First-principles data

Task: estimate the r2SCAN+rVV10 result for the reaction Ru(EtCp)2 → C14H17Ru* + H* (by C-H scission; Ru(EtCp)2 = bis(ethylcyclopentadienyl)ruthenium) at a full inhibitor layer of CF3C2H4SH (bound by CF3C2H4SH → C3H4SF3* + ½ H2; 5.7 per nm²), less one molecule per cell, on bare Ru(0001) surface (surface cell area 1.57 nm²) (remark: the reference layer relaxed to a lower form).
Answer: Bader charge of the reacting Ru atom at the transition state 0.11 e, Bader charge of the reacting C atom at the transition state -0.17 e and Bader charge of the reacting H atom at the transition state -0.06 e